Simulation summary

* low quartz (silicon dioxide), complex formed by fluorine incorporated on the oxygen sublattice and tin incorporated on the silicon sublattice, charge 0, C1 symmetry, local vibrational mode: the only one, mainly a stretch of Si-F, in a phonon gap: PBEsol at r²SCAN's lattice (remark: its lab check passed, but had no case like this) harmonic wavenumber 919 cm-1